1. SrPb₃S₄ (space group R3̄m, no. 166): HSE06 calculated Eg^dir 1.44 eV, calculated E_gap with SO coupling 0.97 eV
2. RbGdPdO₃ (space group C2/m, no. 12): r²SCAN+rVV10 net spin moment 0.00 μB/atom
3. Y₁₆Si₃₁P (space group Fmm2, no. 42): PBEsol net spin moment 0.00 μB/atom
4. NbNi₂Ir (space group Pmmn, no. 59): r2SCAN modulus of rigidity (G) 101 GPa, Young's modulus E 269 GPa
5. Hf2Si (space group I4/mcm), (211) surface, sites: 1: RPA, on RPBE's structures E_ads(O) from the RPA -3.19 eV
6. alpha-Se₄N₄: r²SCAN+rVV10 B0 15 GPa
7. CdBeS₂ (space group I4̄2d, no. 122), (110) slab: r²SCAN+rVV10 ionisation energy I at the semilocal level 6.38 eV, electron affinity χ from a semilocal functional 3.31 eV
8. TaNb₂W₂ (space group I4/mmm, no. 139), (110) slab: r2SCAN (remark: on (110), next to Ta) activation barrier Ea for H₂(ads) dissociation calculated with the r2SCAN functional 0.08 eV, r2SCAN TS energy for H₂ dissociation relative to the gas-phase molecule and clean surface -0.15 eV